Computed values

NaSe in P-1 by AFQMC -> cohesive energy Ec 2.805 eV per atom
RbAsH in #2 by AFQMC -> cohesive energy Ec 2.389 eV per atom